MoCoGe (P63/mmc), at 6 GPa
functional: vdW-DF-C09
remark: doubtful: it includes the strain energy of another functional's geometry
enthalpy with the Pnma phase taken as zero: 76.10 meV/atom

CS2 (Pna21), at 1.5 GPa
functional: rVV10
enthalpy with the Pnma phase taken as zero: 6.07 meV/atom